Simulation summary

We ran DFT-PBE on TlO4Cl (F-43m) (-1.5% biaxial strain in the (001) plane) and found that its calculated direct gap Eg,dir is 4.594 eV.
When unstrained OsSi (cubic FeSi type, P213) is measured, the band gap is 0.34 eV (300 K). We ran DFT-HSE06 on OsSi (P2_13) (using the FeSi cell parameters) (remark: doubtful: the step to a band edge, which was taken from another method's bands, may not hold here) and found that its calculated direct gap Eg,dir is 0.684 eV.
Experimentally, ZnSe (zincblende, F-43m) has a band gap of 2.82 eV (0 K). When ZnSe (P6_222) is calculated with GW (G0W0@PBE), the calculated direct gap Eg,dir is 1.599 eV.
When CaSrTi2O6 (P4mm) is calculated with GLLB-SC, the calculated direct gap Eg,dir is 4.452 eV.
When Sc6InN7 (Immm) (shear strain of +6.75% between the [100] and [001] directions) is calculated with DFT (LDA), the calculated direct gap Eg,dir is 0.423 eV.
When ScTaO4 (Cmc21) (at 10 GPa) is calculated with DFT-PBEsol, the calculated direct gap Eg,dir is 3.865 eV.
When Mg2ZnS3 (P3m1) is calculated with PW91, the calculated direct gap Eg,dir is 2.511 eV.
When Li2TaNbO6 (R3) ((0001)-plane biaxial strain: +2%) is calculated with DFT-PBEsol, the calculated direct gap Eg,dir is 3.439 eV.
We ran GW (G0W0@PBE) on In2GaAlO6 (P-6m2) ((0001)-plane biaxial strain: -1.5%) and found that its calculated direct gap Eg,dir is 3.965 eV.
We ran HSE06@PBE on Na2Be3S4 (P-6m2) (+2.4% biaxial strain in the (0001) plane, other dimensions held) and found that its calculated direct gap Eg,dir is 3.566 eV.
We ran DFT (LDA) on an isolated sheet of MoSeS and found that its calculated direct gap Eg,dir is 1.703 eV.
We ran DFT-PBE on PtMoTeO8 (P3m1) (using the ZrMoTeO8 cell parameters) and found that its calculated direct gap Eg,dir is 1.071 eV.